DFT results

With RPBE, we obtain for Pb2ZrHfO6 (R3m, no. 160) a me* of 0.38 m0.